{"formula": "Pb3Sn2S5", "sg": "C2/m, No. 12", "case": "point defect As_S (next to 6 Pb), 1 in every 15 substituted", "xc": "DFT (PBEsol)", "calculated E_LUMO − E_HOMO [eV]": 0.000}
{"formula": "TaNbAsP", "sg": "Cc", "xc": "r2SCAN+SOC", "calculated E_LUMO − E_HOMO [eV]": 0.000}
{"formula": "laitakarite (Bi4Se3)", "case": "point defect Au_Bi (3-fold site), 1 in every 16 substituted", "xc": "HSE06+D3(BJ)", "calculated E_LUMO − E_HOMO [eV]": 0.000}
{"formula": "In3Ga3AlSb7", "sg": "Cm", "case": "neutral In interstitial, 42-atom cell", "xc": "r2SCAN+D3(BJ)", "calculated E_LUMO − E_HOMO [eV]": 0.000}